Simulation summary

DFT-r2SCAN run on V_O centre in the near-interface region of the SiO2/4H-SiC(11-20) system, layer: amorphous SiO2, distance from interface 2: 4.7 Å, bonded atoms: 2 Si (remark: one site in one model; not converged with the cell's size; the same calculation in HSE06 missed its lab check) finished: thermodynamic transition level ε(+2/0) relative to the 4H-SiC valence band maximum = 0.33 eV